DFT results

| crystal | space group | theory | result |
|---|---|---|---|
| TiW2TaCo8 | P3m1 | EAM (force field) | G_Hill 67.52 GPa; Young's modulus (Voigt–Reuss–Hill average) 181.9 GPa; C11 304.0 GPa; C12 151.0 GPa; C13 141.8 GPa; C33 306.8 GPa |
| FeCo4Ni2Pd | Pm | SevenNet-0 (machine-learned potential) | G_Hill 67.74 GPa; Young's modulus (Voigt–Reuss–Hill average) 180.4 GPa; Poisson's ratio (Voigt–Reuss–Hill average) 0.332; longitudinal sound velocity vl (polycrystalline) 5.371 km/s; vt (polycrystal) 2.696 km/s; Debye characteristic temperature from elastic data 399.1 K |
| Ti2TaNbCu2Al10 | I4/mmm | MACE-MPA-0 (machine-learned potential) | G_Hill 80.99 GPa; Young's modulus (Voigt–Reuss–Hill average) 204.4 GPa; C11 327.7 GPa; C12 21.10 GPa; C13 83.22 GPa; C33 259.1 GPa |
| Cd2Hg4S3Se3 | Cm | PET-MAD-S 1.6 (machine-learned potential) | G_Hill 13.47 GPa; Young's modulus (Voigt–Reuss–Hill average) 37.11 GPa; Poisson's ratio (Voigt–Reuss–Hill average) 0.378; longitudinal sound velocity vl (polycrystalline) 3.175 km/s; vt (polycrystal) 1.406 km/s; Debye characteristic temperature from elastic data 156.3 K |